| compound | symmetry | method | result |
|---|---|---|---|
| pseudobrookite TiSc$_{2}$O$_{5}$ | - | DFT (r2SCAN) | volumetric mass density 3.62 g cm⁻³; energy above the convex hull of competing phases 8 meV atom⁻¹; cohesion energy 7.01 eV/atom |
| Ag$_{3}$Mg$_{4}$NaSb$_{4}$ | No. 215 | r2SCAN+rVV10 | K$_{0}$ 55 GPa |